Computed values

[GGA-PBEsol] BaIrSnGe(100) surface in #129, 10.5 Å thick film: density of electronic states g(E) within roughly 0.2 eV on either side of the Fermi level = 0.484 states/eV per atom
[r²SCAN] D022 VAl3 in I4/mmm, Pd substituting for V, 1 in 9: substitution energy E_sub = 0.25 eV
[r2SCAN+rVV10] Ba2LaSbO6 in #12, Bi-on-Sb substitution (Bi_Sb), 1 out of 4: substitution energy E_sub = 2.77 eV
[HISS] Ca2NH in R-3m, (11-20) surface, 10.6 Å film: calculated band gap = 2.19 eV
[PET-OMat-S (machine-learned potential)] Hf2NbCN2 in #107: min. optical phonon freq. at Γ (imag. as negative) = 122.3 cm-1
[HSE06] MgMnBi2S4Cl2(010) surface in #12, 7.7 Å thick film (remark: not the ground state): γ_surf = 0.35 J/m2
[HSE06] double perovskite Ba2YSbO6, Hf-on-Y substitution (Hf_Y), 1 out of 4 (remark: doubtful): net magnetic moment of the simulation cell (spin only) = 0.250 μ_B, max. atomic spin moment ms = 0.032 μ_B
[r²SCAN] HfZr3Mn4Rh4Ge4 in #215: formation energy from the elements = -0.42 eV/atom